PET-OMat-S (machine-learned potential) gives tetragonal Ir2CoNiGe8 (space group I4/mmm) a bulk modulus of 129 GPa.
r2SCAN-L gives LiSr2NS (space group P4/mmm) an average electron effective mass of 0.28 m_e.
MACE-MPA-0 (machine-learned potential) gives tetragonal TaNi6Sn (space group P4/mmm) (on the lattice of TaPt6Sn) a lowest optical phonon frequency at Γ (imaginary shown as negative) of -81.57 cm⁻¹.
WC gives tetragonal Ca5Au2O8 (space group I4/mmm) a formation enthalpy of -2.22 eV atom⁻¹.
PBEsol predicts that tetragonal WNi3Cd2 (space group P4/mmm) (remark: without LO-TO splitting) has a highest-frequency Γ mode without LO–TO splitting of 239 cm⁻¹.
PET-OMat-S (machine-learned potential) predicts that hexagonal CdMoN2 (space group P63mc) (remark: without LO-TO splitting) has a highest-frequency Γ mode without LO–TO splitting of 673 cm⁻¹.
PBEsol gives monoclinic MgPd2O3 (space group C2/m) (on the lattice of MgNi2O3) an average nearest-neighbor distance of 2.022 angstrom and an average Pd-site bond length (6 nearest neighbors) of 2.117 angstrom.
r²SCAN gives rhombohedral Zr2WV3 (space group R-3m) a V/N of 17.0 Å^3/atom.